Crystal, Space group, Case, Functional, Result
MoTiHf2C4, C2/m, "(010) surface plane, 7.9 Å thick film", DFT (PBE), density of states within about 0.2 eV of the Fermi level 0.327 states/eV per atom
ordered W0.5Mo0.5, Cmmm, "(010) surface plane, 6.7 Å thick film", RPBE, density of states within about 0.2 eV of the Fermi level 0.855 states/eV per atom
C11b CuHf2, -, "(100) surface plane, 6.3 Å thick film", DFT (PBE), density of states within about 0.2 eV of the Fermi level 1.104 states/eV per atom
NaCl-type hafnium(IV) carbide, -, "(110) surface plane, 9.7 Å thick film", DFT (PBE), density of states within about 0.2 eV of the Fermi level 0.314 states/eV per atom
L11 silver antimony ditelluride, -, -, DFT (PBE), density of states within about 0.2 eV of the Fermi level 0.232 states/eV per atom; mean Fermi velocity 6.265 10⁵ m/s
nickel monoaluminide, -, "thin (110)-oriented layer, approximately 8 Å thick", DFT (LDA), density of states within about 0.2 eV of the Fermi level 0.499 states/eV per atom
niobium(IV) sulfide, P63/mmc, "freestanding sheet, 4 layers thick", DFT (PBE), density of states within about 0.2 eV of the Fermi level 0.835 states/eV per atom
SnLiNa2, P63/mmc, "(10-10) surface plane, 4.3 Å thick film", DFT (PBE), density of states within about 0.2 eV of the Fermi level 0.690 states/eV per atom